Computed values

According to r2SCAN-D4//ωB97X-D3(BJ), the gas-phase dissociative electron attachment e⁻ + ReOCl → ReCl + O⁻ (remark: not checked against measurements; a ground state's spin is unsure) has a thermodynamic threshold (T = 0 K) of 5.64 eV. According to B2GP-PLYP-D3(BJ)//ωB97X-D3(BJ), the gas-phase DEA reaction MoH(CO)2 + e⁻ → Mo(CO)2 + H⁻ (remark: not checked against measurements; a ground state's spin is unsure) has a thermodynamic threshold (T = 0 K) of 2.22 eV. According to B2GP-PLYP-D3(BJ)//ωB97X-D3(BJ), the gas-phase DEA reaction CoCl2Br + e⁻ → CoClBr + Cl⁻ (remark: not checked against measurements) has a thermodynamic threshold (T = 0 K) of -1.79 eV. According to B2GP-PLYP-D3(BJ)//ωB97X-D3(BJ), the gas-phase dissociative ionization e⁻ + SnCl3(acac) → SnCl3 + acac⁺ (rearranged) + 2 e⁻ (acac: acetylacetonato) (remark: not checked against measurements) has a thermodynamic threshold (T = 0 K) of 11.53 eV. According to r2SCAN-D4//ωB97X-D3(BJ), the gas-phase electron-impact dissociative ionization GaFCl + e⁻ → F⁺ + GaCl + 2e⁻ (remark: not checked against measurements) has a thermodynamic threshold (T = 0 K) of 20.80 eV. At the r2SCAN-D4//ωB97X-D3(BJ) level, the gas-phase EI fragmentation pathway Al(CF3)Cl + e⁻ → [AlCl]⁺ + CF3 + 2e⁻ (remark: not checked against measurements) shows a thermodynamic threshold (T = 0 K) of 10.38 eV. According to r2SCAN-D4//ωB97X-D3(BJ), the capture of a free electron by vapor-phase BH(OH) with dissociation to BH⁻ + OH (remark: not checked against measurements) has a thermodynamic threshold (T = 0 K) of 5.45 eV. According to ωB97M-V//ωB97X-D3(BJ), the gas-phase dissociative electron attachment e⁻ + AlH2(OMe) → AlH2 + OCH3⁻ (remark: not checked against measurements) has a thermodynamic threshold (T = 0 K) of 3.50 eV.